Simulation summary

Formula & Symmetry & System & Functional & Longest F–neighbour distance in the first coordination sphere [Å] & out-of-plane strain ε$_{⊥}$ for the (001) orientation [%] \\
\hline
Ca$_{2}$PF & Pmmn & (001) biaxial strain, ε = +3% & HSE06 & 2.481 & -2.527 \\